Calculated properties

Calculations on VW7Mo4Pd4 (I4mm) with DFT-PBEsol yield a VRH shear modulus G of 99.27 GPa, a Young's modulus E in the Hill approximation of 266.3 GPa, a V₂MoPd–W₂MoPd mixing energy (P4/nmm endmembers as reference) of 3.214 meV/atom, a Poisson's ratio νH in the Hill approximation of 0.342, a longitudinal acoustic velocity (polycrystalline average) of 5.291 km/s and a speed of sound (shear waves, polycrystal) of 2.596 km/s. Calculations on tetragonal Fe₃B₂ (iron boride) (P4/mbm) with DFT (r2SCAN) (remark: doubtful) yield a VRH shear modulus G of 159.8 GPa, a Young's modulus E in the Hill approximation of 389.8 GPa, a single-crystal elastic constant C11 of 457.0 GPa, a single-crystal elastic constant C12 of 122.3 GPa, a single-crystal elastic constant C13 of 148.5 GPa and a single-crystal elastic constant C33 of 344.3 GPa.